According to SOGGA11, Nb₅Hf (C2/m, monoclinic) (-0.5% uniaxial strain along [100]) has a density of states within about 0.2 eV of the Fermi level of 1.489 states/eV per atom. At the HSE06 hybrid DFT level, InSnBi (F4̄3m, cubic) shows a density of states within about 0.2 eV of the Fermi level of 0.574 states/eV per atom and a mean Fermi velocity of 10.72 10⁵ m/s. According to r2SCAN meta-GGA, Sc₃Pt₂Sn₃ (P6̄2m, hexagonal) has a density of states within about 0.2 eV of the Fermi level of 0.441 states/eV per atom. According to r2SCAN+SOC, Fe₅Ge (P3̄m1, trigonal) has a density of states within about 0.2 eV of the Fermi level of 0.559 states/eV per atom, a largest spin moment on one atom of 2.757 μB and a largest orbital moment on one atom, in size of 0.074 μB.